BaCoTaO<sub>5</sub> in C2/c, No. 15, neutral interstitial H atom, 32 atoms per supercell / HLE16 (remark: doubtful) / computed widest band gap in the vicinity of the Fermi level 0.688 eV
TiNiZnIn in F-43m, No. 216, (110) face, 8.7 Å thick film / WC (remark: doubtful: this method may have relaxed the cell to another structure than the given one) / D(E) averaged from about 0.2 eV below to about 0.2 eV above E<sub>F</sub> 0.529 states/eV per atom
Rh<sub>3</sub>Zn in P6<sub>3</sub>/mmc, No. 194, neutral vacancy on the Zn sublattice, 24 atoms per supercell / r2SCAN / mean outward displacement of first-shell atoms from the defect site -0.042 Å / maximum change in position of a host atom 0.059 Å
La<sub>3</sub>RuTe in C2/m, No. 12, Cl-on-Te substitution, 1/6 substitution / HSE06 (remark: doubtful: the cells may differ in a second way, such as a distortion that only some of them made, so their differences needn't come from the stated change) / D(E) averaged from about 0.4 eV below to about 0.4 eV above E<sub>F</sub> 0.582 states/eV per atom
La2PtGa in P21/m / SG4 / D(E) averaged from about 0.2 eV below to about 0.2 eV above E<sub>F</sub> 0.950 states/eV per atom
LaPd<sub>6</sub>Cu<sub>6</sub> in C2/m, No. 12, neutral vacancy on the Cu sublattice (site 2 of 2), supercell size: 26 atoms, reference: pure elements / r2SCAN / E<sub>f</sub> 1.21 eV
SnGe<sub>2</sub> in I4<sub>1</sub>/amd, No. 141, As-on-Sn substitution, 1/10 substitution / HSE06 / D(E) averaged from about 0.4 eV below to about 0.4 eV above E<sub>F</sub> 0.135 states/eV per atom
Rb<sub>2</sub>SiH<sub>5</sub>F in I4mm, No. 107 / HSE06 / computed direct band gap 4.207 eV
WCo<sub>2</sub>Ni in P4/mmm, No. 123 / r2SCAN / unit cell dimension a 3.625 Å / length of lattice vector c 3.469 Å / mass per unit volume 13.13 g cm⁻³ / ⟨d<sub>NN</sub>⟩ 2.509 Å / average nearest-neighbor distance around Ni (CN = 12) 2.527 Å
CaAgBi in Cmc2<sub>1</sub>, No. 36, neutral interstitial Cu atom, supercell size: 24 atoms, reference: pure elements / LDA (remark: doubtful: it includes the strain energy of another functional's geometry) / E<sub>f</sub> 1.24 eV
RbCuH2 in Fd-3m / MACE-MPA-0 (machine-learned potential) / Debye temperature from elastic wave velocities 300.6 K
Mn<sub>2</sub>ZnAl in P4/mmm, No. 123 / PBEsol / C<sub>13</sub> 110.9 GPa / C<sub>33</sub> 167.0 GPa / C<sub>44</sub> 126.3 GPa / maximum site-projected spin moment 2.574 μB / ν (Hill average) 0.254 / isotropic aggregate V<sub>P</sub> 6.015 km s⁻¹
SrMg<sub>6</sub>Ga<sub>2</sub> in P4/mmm, No. 123, neutral vacancy on the Mg sublattice (site 3 of 3), 36 atoms per supercell / HSE06 / D(E) averaged from about 0.4 eV below to about 0.4 eV above E<sub>F</sub> 0.355 states/eV per atom
In3NSb2 in I-4m2, (100) surface, 6.3 Å film / PBEsol / D(E) averaged from about 0.2 eV below to about 0.2 eV above E<sub>F</sub> 0.285 states/eV per atom
AuCu<sub>2</sub>In in I-4m2, No. 119, Pt-on-Au substitution, 1/9 substitution / r2SCAN+SOC (remark: doubtful: it includes the strain energy of another functional's geometry) / ΔE<sub>sub</sub> -0.61 eV
Ca<sub>2</sub>N in R-3m, No. 166, O-on-N substitution, 1/16 substitution / r2SCAN / D(E) averaged from about 0.4 eV below to about 0.4 eV above E<sub>F</sub> 0.277 states/eV per atom
TiVO<sub>4</sub> in C2/m, No. 12 / AM05 (remark: doubtful: the gap is so narrow that the bands may be crossed or inverted) / computed energy band gap 0.10 eV
WPtAu in P4/nmm, No. 129, (001) face, 12.3 Å thick film / optB88-vdW (remark: doubtful) / electron work function 5.43 eV
Mo3Ag in Cmmm, (010) surface, 8.7 Å film / r2SCAN+rVV10 / surface energy γ 2.55 J/m2
TiNb<sub>2</sub>Ge<sub>6</sub> in C222, No. 21, Sb-on-Ge substitution (next to 5 Ge, 2 Nb and 3 Ti), 1/24 substitution / r2SCAN / D(E) averaged from about 0.4 eV below to about 0.4 eV above E<sub>F</sub> 0.330 states/eV per atom
Ta<sub>4</sub>VMoC<sub>4</sub> in P-1, No. 2, neutral vacancy on the Ta sublattice (site 1 of 2), 30 atoms per supercell / BEEF-vdW / D(E) averaged from about 0.4 eV below to about 0.4 eV above E<sub>F</sub> 0.436 states/eV per atom
tetragonal MnN, Cr-on-Mn substitution, 1/16 substitution / PBEsol+DMFT / largest paramagnetic-state d-shell local moment at long times 3.963 μB / largest instantaneous d-shell magnetic moment 4.105 μB
Ba<sub>6</sub>Ge<sub>2</sub>O in P2<sub>1</sub>/c, No. 14, Cl-on-O substitution, 1/4 substitution / HSE06 (remark: doubtful) / computed widest band gap in the vicinity of the Fermi level 0.370 eV / computed highest occupied to lowest unoccupied eigenvalue gap 0.370 eV
HfSHBr in R3m, No. 160, sheet, thickness of 2 layers / HSE06+D3 (remark: doubtful) / VBM depth below vacuum 7.21 eV